Calculated properties

Calculations on the reaction CH3CH2C* → CH3CHC* + H* on Rh(100) with r2SCAN+rVV10//rev-vdW-DF2 (remark: the same calculation in rev-vdW-DF2 missed its lab check) yield an activation barrier from the adsorbed reactant of 0.57 eV. Calculations on the elementary step Ni(CH2CHCH2)2* → Ni(CH2CHCH2)(CH2CHCH)* + H* over Al/Ni-terminated NiAl(110) with 12.8 Al adatoms per nm² (A = 0.94 nm²) with optB88-vdW//rev-vdW-DF2 (remark: the same calculation in rev-vdW-DF2 missed its lab check on clean surfaces' barriers; the surface itself rearranges; it binds differently on the clean surface) yield an energy of the transition state less that on the clean surface, both relative to the gas of -0.86 eV. With r2SCAN on HSE06 geometries, we obtain for N incorporated on the As sublattice neighboring O incorporated on the As sublattice in GaAs (charge 0, spin 1/2, about Cs symmetry, nucleus: Ga with 4 As at 2.45 to 2.46 Å, 4.06 Å from the atom with the most spin, mean of 2 alike) (remark: this charge is never the stable one) a net spin on the atom (in its Voronoi cell) of 0.022 electrons. With HISS, we obtain for interstitial O near the interface of SiO2 on Si(111) (0.5 Å into the Si from interface 2, bonded to 2 Si at charge 0, Fermi level at the VBM of Si, against O2 molecules) (remark: one site in one model; not checked against measurements) a formation energy (charge 0) of -3.45 eV. With r2SCAN+rVV10, we obtain for an F atom (bonded to 2 Cu of the surface; one of 2 alike) of reacted NF3 (split into FN (on Cu) and 2 × F (on Cu)) on bare (100)-oriented copper surface (adsorption density 0.99 nm⁻²) (remark: other products may be lower) a bond length F-Cu (to the surface) of 1.93 Å and a height above the adsorbate-free surface's top heavy atom of 1.4 Å. Calculations on As incorporated on the Si sublattice neighboring Sn incorporated on the Si sublattice in alpha-quartz SiO2 (P3_221) (charge 0, spin 1/2, about C1 symmetry, nucleus: Sn with 4 O at 1.90 to 1.93 Å, part of the defect, 3.25 Å from the atom with the most spin) with r2SCAN on HSE06 geometries (remark: this charge is never the stable one; the isotropic part lacks core polarization) yield an isotropic ¹¹⁹Sn hyperfine coupling a of -52.0 MHz and an axial ¹¹⁹Sn hyperfine coupling b (A∥ = a + 2b) of -1.27 MHz. With spin-polarized r2SCAN+rVV10 on geometries relaxed without spin, we obtain for a polar Pca2_1 Hf0.5Zr0.5O2(001) slab between the Ti faces of two TiN(111) electrodes shorted together (8 cation planes thick, ordered alloy, rock-salt TiN strained to fit the film, abrupt single-domain model, polarization counted from cubic fluorite, with 1/2 O removed and 1/2 N added for each outermost cation at its top interface, at the top electrode) (remark: the same calculation in r2SCAN+rVV10 missed its lab check; includes any change in the interface's bonding) a change in the electron barrier on polarization switching (pointing away from the electrode minus toward it) of 0.56 eV. Calculations on interstitial H in amorphous In-Ge oxide (In:Ge = 5:1) (155-atom sample no. 1) with r2SCAN (remark: a learned potential made the glass; not checked against measurements) yield a mean energy over all O sites, relative to the most stable form found (charge +1) of 0.51 eV and a standard deviation of the energy over all O sites (charge +1) of 0.29 eV. With binary-encounter-Bethe (BEB) theory on G0W0 levels//ωB97X-D3(BJ), we obtain for gaseous SeCl(NiPr2) (name: chloro(diisopropylamido)selenium) (remark: this method missed its lab check) a peak total electron-impact ionization cross section of 27.8 Å². Calculations on the reaction NiCl2* + H* → NiCl* + HCl* on Ni-terminated δ-Ni2Si(100) (axes b < a < c) precovered with 11.5 H per nm² (A = 1.05 nm²) with r2SCAN+rVV10//rev-vdW-DF2 (remark: the same calculation in rev-vdW-DF2 missed its lab check on clean surfaces' barriers; the layer rearranges into a higher form than its reference, and a lower one may exist; the path's real top is probably higher; only an estimate, as no saddle converged) yield an activation barrier from the separately adsorbed reactants of 0.62 eV and an energy of the transition state less that on the clean surface, both relative to the gas of 0.91 eV. With r2SCAN+rVV10, we obtain for the ligand transfer F* + Sn(CH3)4 → CH3* + SnF(CH3)3, which hands CH3 to a top Zn atom (originally bonded to 4 F and 1 O) on fluorinated wurtzite ZnO(10-10), with 11.9 F per nm² (1.34 nm² cell) (remark: the surface is metastable, as it has a lower form) a Bader charge of the reacting Zn atom at the transition state of 1.25 e, a Bader charge of the reacting F atom at the transition state of -0.79 e, a Bader charge of the reacting Sn atom at the transition state of 1.73 e and a Bader charge of the reacting C atom at the transition state of -0.41 e. Calculations on an O atom (bonded to 3 Ga; 3.18 Å from the defect) at an O vacancy (charge +2; the missing O was bonded to 1 Ga and 2 Zn; nearest metals Zn at 1.8 Å, Ga at 2.4 Å, Zn at 2.5 Å, Zn at 2.7 Å and Ga at 2.8 Å) in amorphous mixed oxide of indium, gallium and zinc in the atomic proportions 1:3:6 with r2SCAN (remark: not checked against measurements; a learned potential made the glass; includes a lasting rearrangement of the glass; without the cell's charged background, about 0.2 eV higher per unit of positive charge; with the core hole its sign may differ) yield an initial-state O 1s binding-energy shift (relative to its element's mean in the defect-free film) of 0.61 eV and an initial-state O 1s binding-energy shift (relative to the same atom without the defect) of 0.01 eV. With HSE06, we obtain for an O vacancy with added NH near the interface of amorphous HfO2 on amorphous In2O3 (0.6 Å into the amorphous In2O3 from interface 1) (remark: one site in one model; the passivant doesn't stay bonded at the defect; the defect moves or rebonds away from this site) a net spin moment (charge state +5) of 1 μB and a largest Hirshfeld spin of one atom, on N (charge state +5) of 0.54 μB. Calculations on an O atom (neighbours In at 2.20 Å (which has 6 O), In at 2.22 Å (6 O), In at 2.23 Å (5 O), In at 2.28 Å (5 O); 2.51 Å from the defect) at interstitial H (charge -1; as H on metal; nearest metals In at 1.9 Å, In at 1.9 Å, Ga at 3.2 Å, Ga at 3.3 Å and Ga at 3.3 Å) in amorphous mixed oxide of indium, gallium and zinc in the atomic proportions 3:1:1 with LAK ΔSCF on r2SCAN geometries (remark: not checked against measurements; a learned potential made the glass; usually not the lowest form at this charge; without the cell's charged background, about 0.2 eV higher per unit of positive charge) yield a core-level O 1s binding-energy shift (relative to its element's mean in the defect-free film) of -0.45 eV. Calculations on cation–anion codoped Pca2₁ Hf0.5Zr0.5O2 (La on 3.12% of cation sites, H on 1.56% of anion sites) (zero external stress, one special quasi-random Zr16Hf15LaO63H cell, domain-wall-free switching with interchange of the spacer and polar layers) with r2SCAN (remark: not checked against measurements; another path to the same state is lower) yield a switching barrier of 67.5 meV per formula unit. With r2SCAN on r2SCAN+rVV10 geometries, we obtain for a Ga atom (in C2H6GaO3; bonded to O and C, and to 2 O of the surface) of the adsorbed product of the step O-GaMe2* + O3 → O-GaMe(OOOMe)* (earlier: GaMe3 binds at O-H and loses Me as CH4) on hydroxylated β-Ga2O3(010), with 5.8 terminal OH and 5.8 bridging OH per nm² (coverage 0.73 per nm²) (remark: the product may have lower forms) a Bader charge of Ga (ground state) of 1.69 e, a Bader charge of Ga (with the core hole, counting its charge) of 2.04 e and an adsorbate's gain of Bader electrons with the core hole (which overstates the charge transfer) of 0.32. With rev-vdW-DF2, we obtain for an ordered monolayer of the amine C6H7N (R-NH2 → RNH2*, R = phenyl) on adsorbate-free W2N(001) (tetragonal, β-Mo2N prototype) (2-molecule cell, 3.64 molecules/nm²) (remark: this kind of calculation missed its lab check; such changes were mostly too negative; a ring has leant over, and binds through its carbons) a change in work function on coating of -1.98 eV. With PBEsol, we obtain for Gd-doped polar orthorhombic Hf0.25Zr0.75O2 (Pca2₁) with Gd on 6.25% of cation sites and charge-compensating vacancies on 1.56% of O sites (σ = 0, single SQS configuration, Zr23Hf7Gd2O63) a mean static permittivity (at fixed strain) of 25.6, a static permittivity along the long axis a (at fixed strain) of 22.0, a static permittivity along b (at fixed strain) of 27.3 and a static permittivity along the polar axis c (at fixed strain) of 27.4. With r2SCAN+rVV10 + SOC, we obtain for As adatom on a freestanding 2H-WS2 monolayer (remark: such values missed their lab check) a transition level above valence band (+1/0) of 0.15 eV, a transition level below conduction band (+1/0) of 1.56 eV, a transition level relative to the vacuum level (+1/0) of -5.57 eV, a transition level above valence band (0/-1) of 1.64 eV, a transition level below conduction band (0/-1) of 0.07 eV and a transition level relative to the vacuum level (0/-1) of -4.08 eV. Calculations on the aqueous oxidation of the Si-Ge bond of Si(OH)2-Ge on an edge of a ten-atom cage cut from silicon and capped with H, as on a (100) face, with Si elsewhere (a cluster model of SiGe) by H2O2 (3 further explicit waters, etchant at 1 mol/L, multistep oxidation) with ωB97M-V/C-PCM//B3LYP-D4 (remark: this method missed its lab check; the change with temperature is unreliable; ωB97M-V's barriers for Ge and SiGe are far above those from measured etch rates) yield a log10 of the Eyring rate per bond in s⁻¹ (80 °C, 1 mol/L of etchant) of -1.1. Calculations on gaseous ClNO2 (name: nitryl chloride) with ωB97M-V//ωB97X-D3(BJ) yield a Cl 3p share of the extra electron's orbital in the much stretched anion of 84 %, a O 2p share of the extra electron's orbital in the much stretched anion of 6 % and a N 2p share of the extra electron's orbital in the much stretched anion of 4 %. Calculations on the splitting of surface-bound SiH3Cl into surface-bound SiH2Cl and H on the Ni/Si-terminated (111) face of NiSi already carrying 6.9 adsorbed chlorine atoms per square nanometer (A = 1.16 nm²) with rev-vdW-DF2 (remark: not checked against measurements; the layer rearranges into a higher form than its reference, and a lower one may exist) yield a reaction energy (each species adsorbed separately) of -0.05 eV. With ωB97M-V/SMD//B3LYP-D4, we obtain for the aqueous cleavage of the Si-N bond of Si(NH2)2(OH)-NHSiH3 (a cluster model of silicon nitride) by F⁻ (6 further explicit waters, etchant at 1 mol/L, associative path) (remark: this method missed its lab check; ωB97M-V's Si-N barriers are far below those from measured etch rates) a gas-phase electronic part of the Gibbs energy barrier at 25 °C of -38.5 kJ/mol, a continuum solvation part of the Gibbs energy barrier at 25 °C of 35.9 kJ/mol, a zero-point part of the Gibbs energy barrier at 25 °C of 0.0 kJ/mol, a thermal enthalpy part of the Gibbs energy barrier at 25 °C of -0.9 kJ/mol and an entropic (-TΔS) part of the Gibbs energy barrier at 25 °C of 55.2 kJ/mol. With HSE06, we obtain for Mg on Hf's site next to Nb on Hf's site in monoclinic HfO2 (P21/c) (charge 0, spin 1/2, about C1 symmetry, nucleus: O with 3 Hf at 2.05 to 2.19 Å, 2.63 Å from the atom with the most spin) (remark: this charge is never the stable one) a principal ¹⁷O hyperfine value (smallest in size) of -3.85 MHz, a principal ¹⁷O hyperfine value (middle in size) of -4.29 MHz, a principal ¹⁷O hyperfine value (largest in size) of -37.1 MHz and a core-polarization part of the isotropic ¹⁷O hyperfine coupling of 9.16 MHz.